Within G0W0@ωB97X-D3(BJ)//ωB97X-D3(BJ), gaseous Sn(SH) (name: (sulfanyl)tin) (remark: not checked against measurements) is found to have an IE of occupied level 1, numbered from the top with degenerate levels merged of 7.1 eV, an IE of occupied level 2, numbered from the top with degenerate levels merged of 9.7 eV, an IE of occupied level 3, numbered from the top with degenerate levels merged of 9.9 eV, an IE of occupied level 4, numbered from the top with degenerate levels merged of 12.9 eV, an IE of occupied level 5, numbered from the top with degenerate levels merged of 13.3 eV and an IE of occupied level 6, numbered from the top with degenerate levels merged of 14.6 eV.

C migration by the interstitial mechanism in TiAlN2 [I41/amd] (at rest C takes a site of N and pushes that atom out) was studied in PBEsol on rescaled r2SCAN geometries (remark: not checked against measurements; by separate channels that join only at a higher energy), where its diffusion barrier in the (001) plane without zero-point correction equals 1.99 eV and its E_m in the (001) plane (incl. r2SCAN ZPE) equals 1.94 eV.

Within r²SCAN, an excess hydrogen atom in a-Cu60Zr40 (in one cell, at the highest saddle of the easiest endless path, with nearby atoms Cu 1.67, Zr 2.07, Zr 2.14, Zr 2.33 Å away) (remark: a learned potential made the glass) is found to have an AIM charge of H of -0.61 e, a H partial volume (approx.) of 2.1 Å^3 and a max. displacement u_max of the host atoms (reached by Zr) of 0.22 angstrom.

Within r²SCAN, diffusive transport of indium along the Σ3[1-10](112) symmetric tilt GB in molybdenum (bcc) (remark: this method missed its lab check) is found to have an Arrhenius activation energy for diffusion along [1-10], including any point-defect formation term of 3.89 eV, an Arrhenius activation energy for diffusion along [11-1], including any point-defect formation term of 3.66 eV, an activation energy difference relative to bulk diffusion, along the easiest direction of -0.45 eV and a ΔQ + E_seg for the direction of lowest activation energy, with ΔQ = Q_gb − Q_bulk of -0.67 eV.

Si on C's site (charge +2; 0.3 Å into the 4H-SiC from the interface; nearest its centre are Si at 0.0 Å, O at 1.6 Å and C at 1.7 Å) in a stack of SiO2 on 4H-SiC(11-20) was studied in PBEsol on HSE06 geometries (remark: atoms' shifts narrowly missed their lab check; one small model of the interface; includes a wider rearrangement of the stack; atoms move off their sites), where its initial-state O 1s BE with the defect minus that without it, for one atom 1.6 Å from the defect center equals 0.75 eV, its initial-state C 1s BE with the defect minus that without it, for one atom 1.7 Å from the defect center equals -2.06 eV, its initial-state O 1s BE with the defect minus that without it, for one atom 1.8 Å from the defect center equals 2.01 eV, its initial-state C 1s BE with the defect minus that without it, for one atom 1.9 Å from the defect center equals 0.40 eV, its initial-state Si 2p BE with the defect minus that without it, for one atom 2.6 Å from the defect center equals 1.41 eV and its initial-state Si 2p BE with the defect minus that without it, for one atom 2.8 Å from the defect center equals 0.89 eV.

Within RPBE//rev-vdW-DF2, dissociation of adsorbed CH3N(CH2)CH3 into CH3N(CH2)CH2* and H* on Al-terminated Ni2Al3(10-11) (remark: not checked against measurements) is found to have an energy of reaction with all species adsorbed separately of -0.36 eV.

Within r2SCAN ΔSCF, a Ga atom (neighbours O at 1.82, 1.82, 1.87 and 1.87 Å; nearest metal Ga at 2.88 Å; 3.35 Å from the defect) at interstitial H (charge +1; as a hydroxyl; nearest metals Ga at 2.5 Å, Ga at 2.6 Å, In at 2.7 Å, Ga at 3.2 Å and Ga at 3.4 Å) in amorphous In-Ga oxide (In:Ga = 1:5) (remark: not checked against measurements; a learned potential made the glass; includes a lasting rearrangement of the glass; without the cell's charged background, about 0.2 eV higher per unit of positive charge) is found to have an E_B(Ga 2p) − ⟨E_B(Ga 2p, defect-free film)⟩ of 0.20 eV.

The Sc–F complex (Sc_Mg–F_O) in B1 MgO (in its lowest form at each charge) was studied in r²SCAN (remark: the spin is unsure; the supercell may bias an open shell's anisotropy; not checked against measurements), where its lowest eigenvalue of the elastic dipole tensor in charge state 0 (positive for lattice expansion) equals 8.9 eV, its second-largest principal component of the elastic dipole tensor for charge state 0 (positive if the defect expands the lattice) equals 12.1 eV and its maximum eigenvalue of the elastic dipole tensor P_ij for q = 0 (positive = expansive) equals 19.7 eV.

Within rev-vdW-DF2, Al(Me-amd)Cl adsorbed on Al/Ru-terminated RuAl(110) (Me-amd: N,N'-dimethylacetamidinate) is found to have a closest Al(ads)–Ru(surf) contact of 2.48 angstrom, a shortest bond between an Al atom of the adsorbate and an Al atom of the surface of 3.03 angstrom, a closest N(ads)–Ru(surf) contact of 2.29 angstrom, a longest Al-N bond length in the adsorbate of 2.01 angstrom, a longest C-N bond length in the adsorbate of 1.47 angstrom and an intramolecular Al–C bond length of the adsorbed species of 2.42 angstrom.

The band of the symmetric Mo-O stretch of O bonded to In and Mo (one mode per cell) at the reacting site after the step MoO2Cl2 → MoO2Cl* + Cl* on clean InP(110) slab (1.5 nm² cell) was studied in r2SCAN+rVV10 (remark: not checked against measurements; the product may have lower forms), where its IR intensity per cell from the dynamic dipole normal to the surface equals 0.4 km/mol.

Within HSE06 on r2SCAN geometries, an O atom (bonded to 3 Zn; 3.71 Å from the defect) at interstitial H (charge +1; as a hydroxyl; nearest metals Zn at 2.4 Å, Zn at 2.5 Å, Zn at 2.6 Å, Zn at 3.2 Å and Zn at 3.2 Å) in amorphous Ga-Zn-O with Ga:Zn = 1:2 (remark: such values missed their lab check; a learned potential made the glass) is found to have a ¹⁷O C_Q of 3.81 MHz.

Within PBEsol, wurtzite CaO with 4 Be for Ca in 16 formula units (one quasi-random cell, stress-free) (remark: not checked against measurements; the wurtzite cell is probably only metastable; the wurtzite cell's phonons weren't tested) is found to have an energy relative to rock salt of 86.6 meV per formula unit.

Within LDA on r2SCAN+rVV10 geometries, a free-standing (112) film of 8 cation layers cut from tetragonal (P42/nmc) HfO2 (indexed on a 3.6 × 3.6 × 5.2 Å cell, with 1 × (O replaced by NH) on each face per 36 Å² cell) (remark: not checked against measurements; it may have no barrier to the lower form; only metastable) is found to have an E_surf (mean of both faces, relative to the crystal and free NH3 and H2O at 0 K) of 2.22 J/m² and a ΔE vs. bulk m-phase (P21/c) and free NH3 and H2O at 0 K of 745.2 meV per cation.

Within r2SCAN+rVV10, the band of the Si-O stretch of OH bonded to Mo and Si (one mode per cell) at the reacting site before the step O-H* + O-MoCl4* → (O)2MoCl3* + HCl (earlier: MoCl5 binds at O-H and loses Cl as HCl) on amorphous SiO2 with 4.1 OH/nm² (1.5 nm² cell) (remark: not checked against measurements; one small patch, and a learned potential made the glass; less sure, as it couples to atoms that were held) is found to have an IR intensity per cell from the dynamic dipole normal to the surface of 74 km/mol.

Diffusion of interstitial F in zircon-type ZrSiO4 (path: the lowest for long-range travel along one line, charge +1) was studied in r²SCAN (remark: a rival form or path lies close; not checked against measurements), where its lowest principal component of the activation elastic dipole tensor, transition state minus the orientation average of the ground state (positive if the crystal expands) equals -11.9 eV, its intermediate principal component of the activation elastic dipole, saddle point minus orientation-averaged ground state (positive if it expands the crystal) equals -5.2 eV and its ΔP_max, largest principal elastic dipole of the transition state after subtracting the orientation-averaged ground-state dipole (positive for dilatation of the crystal) equals 2.6 eV.

Within r2SCAN ΔSCF on r2SCAN+rVV10 geometries, a C atom (in CH3AlCl; bonded to 3 H and Al) of reacted AlMe2Cl (split into CH3AlCl (on Cu and O) and CH3O (with O from the slab, with no bond to the surface)) on pristine Cu2O(111) (coverage 0.81 per nm²) (remark: its lab check passed, but had no case like this; another termination may be more stable; the surface is metastable, as it has a lower form; other products may be lower) is found to have a BE(C 1s) relative to E_vac of the surface prior to adsorption (single-line experimental calibration) of 289.04 eV.

Within PBEsol on HSE06 geometries, B on Ga's site next to Fe on Ga's site in wurtzite GaN [P63mc] (charge -1, spin 2, about C1 symmetry, nucleus: Ga with 4 N at 1.92 to 1.96 Å, 3.18 Å from the atom with the most spin) (remark: the isotropic part lacks core polarization) is found to have an A_iso(⁶⁹Ga) of 12.5 MHz and an axial hyperfine coupling constant b of ⁶⁹Ga (with A∥ = a + 2b) of 0.83 MHz.

Within HSE06 on r2SCAN geometries, a Zn atom (bonded to 3 O and 1 H; to 4 O without the defect; 2.06 Å from the defect) at an O vacancy holding two H (charge +2; as one H on metal and a hydroxyl; the missing O was bonded to 1 Ga and 2 Zn; nearest metals Ga at 1.7 Å, Zn at 2.1 Å, Zn at 2.1 Å, Zn at 2.9 Å and Zn at 3.8 Å) in amorphous Ga-Zn-O with Ga:Zn = 1:1 (remark: such values missed their lab check; a learned potential made the glass) is found to have a ⁶⁷Zn C_Q of 39.3 MHz.

Within LAK on r2SCAN+rVV10 geometries, 2H-WS2 (P63/mmc) substitutionally doped with fluorine to 7.7×10²⁰ cm⁻³ (2.08% of the sulfur sites) (bulk layered crystal, periodic array of neutral dopants, at the undoped r2SCAN+rVV10 lattice, site symmetry m, no spin-orbit coupling) (remark: not checked against measurements; another form is close in energy, and other methods may prefer it) is found to have an energy of the conduction valley at 0.25 of the way from K to H relative to the band edge in the undoped host of 0.164 eV and a doped-minus-undoped energy of the conduction valley at 0.25 of the way from K to H relative to the conduction band edge of 0.013 eV.

Within LC-ωPBE-D3(BJ)/SMD//B3LYP-D4, Sn-O bond breaking by F⁻(aq) in SnO modeled as a Sn(OH)-OSnOH cluster (3 further explicit waters, etchant at 1 mol/L, a path on which the metal first binds the new group) (remark: this method missed its lab check; the change with temperature is unreliable; the metal has fewer neighbors than in many solids, so may react far more easily than its film; the metal may hold too few waters; ωB97M-V's barriers on metals are below measured ones; forms with a further bridge, which can be much lower, were left out) is found to have a log10 k (Eyring, per bond, k in s⁻¹, 80 °C, 1 M etchant) of 8.3.

An N atom (bonded to C and W; accepting an H bond from O) of intact adsorbed W(NtBu)2(NMe2)2 on amorphous Al2O3 with 7.2 OH per nm² (coverage 0.45 per nm²) was studied in r2SCAN ΔSCF on r2SCAN+rVV10 geometries (remark: not checked against measurements; one small patch, and a learned potential made the glass; the surface is metastable, as it has a lower form; at best metastable, as a reacted form is lower), where its core-level N 1s binding-energy shift (relative to N bonded to C and W in gaseous W(NtBu)2(NMe2)2) equals 0.23 eV, its initial-state part of the N 1s shift (relative to N bonded to C and W in gaseous W(NtBu)2(NMe2)2) equals 0.89 eV and its final-state (screening) part of the N 1s shift (relative to N bonded to C and W in gaseous W(NtBu)2(NMe2)2) equals -0.66 eV.

The Ta–Ca complex (Ta_Zr–Ca_Zr) in monoclinic ZrO2 (charge -2, spin 1/2, about C1 symmetry, nucleus: Ta with 7 O at 1.97 to 2.25 Å, part of the defect and with the most spin) was studied in PBEsol on HSE06 geometries, where its integrated spin magnetization in the atom's Voronoi volume equals 0.456 electrons.

Within HISS, interstitial O near the interface of amorphous Al2O3 on amorphous In3GaZn2O8 (7.3 Å into the amorphous In3GaZn2O8 from interface 2, bonded to 1 In + 1 O + 1 Zn at charge +2, bonded to 2 In + 2 Zn at charge -2) (remark: one site in one model; shallow levels aren't counted) is found to have an equilibrium charge state for E_F = E_VBM of a-In3GaZn2O8 of 2 e and a charge state of lowest formation energy at the conduction band minimum of amorphous In3GaZn2O8 of -2 e.

Within HSE06 at r2SCAN's lattice, the O–O complex (O_F–O_F) in cubic CaF2 (charge +1, D2h symmetry, local vibrational mode: the highest of 2, mainly a stretch of O-O) is found to have a harmonic vibrational wavenumber of 1282 cm^-1.